Within DFT-r2SCAN, La<sub>4</sub>LuBiV<sub>6</sub>O<sub>24</sub> in #22 is found to have a volume of 14.6 Å³/atom.

Within DFT-PBEsol, Hf<sub>3</sub>Zr<sub>2</sub>C<sub>2</sub> (hafnium zirconium carbide) in #156 is found to have a volume of 16.9 Å³/atom.

Within HSEsol, Na<sub>2</sub>Zn<sub>4</sub>W<sub>4</sub>SiO<sub>16</sub>F<sub>6</sub> in #12 is found to have a volume of 11.2 Å³/atom.

MgZnS2 in P3m1 was studied in DFT-HSE06, where its volume equals 19.5 Å³/atom.

LiNb<sub>2</sub>S<sub>4</sub> (lithium niobium sulfide) in #164 was studied in DFT-r2SCAN, where its volume equals 17.8 Å³/atom.

K4Sr12Sn7Bi12 in P-43n was studied in r²SCAN+rVV10, where its volume equals 38.7 Å³/atom.

Within DFT-r2SCAN, Na<sub>2</sub>ZnSnSe<sub>4</sub> (sodium zinc tin selenide) in #121 is found to have a volume of 24.3 Å³/atom.

intermetallic LiAl<sub>7</sub> in #225 was studied in DFT-r2SCAN, where its volume equals 16.0 Å³/atom.

scheelite-type sodium perrhenate was studied in r²SCAN+rVV10, where its volume equals 13.3 Å³/atom.

Within DFT-r2SCAN, Nd3Sc2Al3O12 in Ia-3d is found to have a volume of 12.5 Å³/atom.

Within PBE0, SrAcGaTiO<sub>6</sub> in #11 is found to have a volume of 12.0 Å³/atom.

AsP<sub>7</sub> in #1 was studied in DFT-HSE06, where its volume equals 19.7 Å³/atom.